Formula  Symmetry  Functional  ΔHf [eV atom⁻¹]
LaO8Ta2Y  P2  SevenNet-l3i5 (machine-learned potential)  -3.2